Computed values

Rh2S3, (0001)-oriented slab, about 8 Å thick, with iridium in place of the outermost rhodium by PBE => computed direct band gap 0.392 eV
Nb2CN (11-20) surface [P3m1], 4.9 Å thick by PBE => ⟨dNN⟩ 2.006 angstrom, separation of the film's two opposite outermost atomic planes 3.481 angstrom, minimum nearest-neighbour distance 1.993 angstrom